Simulation summary

Compound & Space group & System & Functional & Remark & Result & measured \\
\hline
C & R$\bar{3}$m & 2D sheet, 1 layer & optB86b-vdW & - & lowest zone-centre optic mode frequency (negative when imaginary) 862.5 cm⁻¹ & - \\
trigonal Te & - & substitutional Bi (BiTe), under +1.6% of biaxial strain in the (0001) plane, 11.1% Bi & rev-vdW-DF2 & - & c-axis lattice parameter 5.840 Å; ⟨d$_{NN}$⟩ (dopant site, 2-fold coordination) 3.058 Å; relative change in volume per atom -1.640 % & - \\
tetragonal HfO$_2$(101) surface & - & 11.7 Å film & HSE06@PBE & - & theoretical electronic band gap 6.1 eV & bulk HfO2 (monoclinic, P21/c): band gap 5.7 eV \\
BaZrAl4Si2Ge2 & P2/m & - & RPBE & doubtful: the k-mesh, or the interpolation on it, may be too coarse & DOS within ~0.4 eV of E$_F$ 0.374 states/eV per atom & - \\
Re$_2$B & I4/mcm & Cr atom occupying a Re lattice site (CrRe), 1 in 16 & LDA & - & length of lattice vector a 5.453 Å; c-axis lattice parameter 4.524 Å; ⟨d$_{NN}$⟩ (dopant site, 15-fold coordination) 2.642 Å; relative change in volume per atom -1.207 % & - \\
ordered Zr$_{0.5}$Ti$_{0.5}$Cl$_4$ & P2 & - & PET-MAD-S 1.6+D3(BJ) (machine-learned potential) & - & compression modulus 13 GPa & - \\
ordered MoS$_{0.75}$Se$_{1.25}$ & P3m1 & - & GFN1-xTB (tight binding) & doubtful: it relaxed to a cell whose proportions differ from the given one's by over 8% & theoretical largest E$_g$ near the Fermi energy 0.514 eV; theoretical E$_{gap}$ (HOMO-LUMO) 0.514 eV & - \\
TiPt$_7$Si$_8$ & Pm & neutral antisite Ti on the Pt sublattice (TiPt) (site 3 of 7), 32-atom cell & r2SCAN & - & DOS within ~0.4 eV of E$_F$ 0.327 states/eV per atom & - \\
Si$_3$GeSn$_2$(100) surface & Imm2 & 8.2 Å film, hydrogen-capped & LDA & doubtful: it includes the strain energy of another functional's geometry & surface energy referenced to the bulk and molecular H$_2$ 0.201 J m-2 & - \\
ordered Cd$_{0.5}$Zn$_{0.5}$O & P3m1 & neutral Cd vacancy defect (VCd), 36-atom cell & vdW-DF2 & - & total spin magnetic moment of the cell 2 μ_B; maximum atom-resolved spin moment 0.360 μ_B & - \\
ordered Ge$_{0.5}$Si$_{0.5}$C(11$\bar{2}$0) surface & R3m & 6.3 Å film, hydrogen-capped & BLYP+D3 & - & theoretical electronic band gap 2.9 eV & - \\
MgO & Fm-3m & (110) surface, 22.3 Å film & rigid-ion Morse (force field) & - & surface energy σ 2.0 J m-2 & MgO (Fm-3m): mean surface energy 1 J/m² (298 K, in vacuum) \\